Simulation summary

Task: estimate the DFT-HSE06 result for N on O's site in amorphous InGaZnO4 (mean over sites) (remark: a learned potential made the glass; not checked against measurements, and a related check on crystals missed; a single hole may be bound too weakly).
Answer: donor level (0/+1) below Ec 1.01 eV, acceptor level (-1/0) below Ec 0.84 eV, donor level (0/+1) above Ev 1.48 eV and acceptor level (-1/0) above Ev 1.65 eV